Simulation summary

crystal; system; functional; remark; BDE at 0 K [eV]
gas-phase dissociation Te(NH2)(NEt2) → Te(NH2) + NEt2; -; B2GP-PLYP-D3(BJ)//ωB97X-D3(BJ); not checked against measurements; 1.84
Cr(CO)5 + NH3 dissociation channel of the isolated Cr(CO)5(NH3) molecule; -; ωB97M-V//ωB97X-D3(BJ); not checked against measurements; 1.14
the gas-phase dissociation GaMe2(hmds) → GaMe2 + hmds; hmds: bis(trimethylsilyl)amido; B2GP-PLYP-D3(BJ)//ωB97X-D3(BJ); not checked against measurements; 4.31
gas-phase dissociation MnCp(CO)(NH3) → MnCp(NH3) + CO; -; ωB97M-V//ωB97X-D3(BJ); "not checked against measurements; a ground state's spin is unsure"; 0.61
gas-phase dissociation Ge(hmds)(OH) → Ge(OH) + hmds; hmds: bis(trimethylsilyl)amido; B2GP-PLYP-D3(BJ)//ωB97X-D3(BJ); not checked against measurements; 4.08
the gas-phase dissociation SnCl3(OMe) → SnCl3 + OCH3; -; CCSD(T)//ωB97X-D3(BJ); not checked against measurements; 3.22
gas-phase dissociation Fe(chd)(CO)3 → Fe(CO)3 + chd; chd: 1,3-cyclohexadiene; PBE0-D3(BJ)//ωB97X-D3(BJ); "not checked against measurements; the double hybrid and the other functionals disagree"; 2.33